DFT results

Task: estimate the r2SCAN result for Y2ScIrO6 (space group P21/c).
Answer: total magnetic moment per atom 0.00 μB/atom

Task: estimate the r2SCAN+rVV10 result for tetragonal SnAl3Ir4K (space group P4/nmm, tetragonal).
Answer: total magnetic moment per atom 0.00 μB/atom

Q: What does r2SCAN+D4 give for monoclinic Nb3Te2Br4 (space group C2/m, monoclinic)?
A: The total magnetic moment per atom is 0.00 μB/atom.

Q: What does r2SCAN give for orthorhombic Y3BO6 (space group Cmc21, orthorhombic)?
A: The total magnetic moment per atom is 0.00 μB/atom.

Q: What does r2SCAN give for Zr7MnPt8Sn8 (space group F-43m)?
A: The total magnetic moment per atom is 0.13 μB/atom.

Q: What does rev-vdW-DF2 give for orthorhombic CsFrS (space group Pnma, orthorhombic)?
A: The total magnetic moment per atom is 0.00 μB/atom.

Task: estimate the r2SCAN result for Th3ZrNi4 (space group Pmm2).
Answer: total magnetic moment per atom 0.00 μB/atom

Q: What does r2SCAN give for orthorhombic Ga4As2O9 (space group Cccm, orthorhombic)?
A: The total magnetic moment per atom is 0.00 μB/atom.

Task: estimate the r2SCAN+U result for rhombohedral V2Ni3O8 (space group R-3m, rhombohedral).
Answer: total magnetic moment per atom 0.00 μB/atom

Q: What does HSE06 give for Gd2UO6 (space group P-3m1)?
A: The total magnetic moment per atom is 0.00 μB/atom.

Q: What does r2SCAN give for monoclinic B7C2N7 (space group Cm, monoclinic)?
A: The total magnetic moment per atom is 0.00 μB/atom.

Q: What does r2SCAN+rVV10 give for hexagonal AlCdLiF6 (space group P-6c2, hexagonal)?
A: The total magnetic moment per atom is 0.00 μB/atom.